Al substituting for Ni at the asymmetric 35.4° grain boundary (1 -4 1)/(-11 -4 5) (Σ27) in CsCl-type NiAl, lowest arrangement found, 1.92 antisite atoms per nm² by r2SCAN + Landauer transport (remark: this method missed its lab check on pure metals' clean boundaries) => AR 0.678 fΩ m², mean reflection coefficient for electrons arriving from the (1 -4 1) grain 40.1 %, mean reflection coefficient for electrons arriving from the (-11 -4 5) grain 41.5 %, area-normalised Landauer conductance, G/A 0.6016 ×10¹⁵ S/m²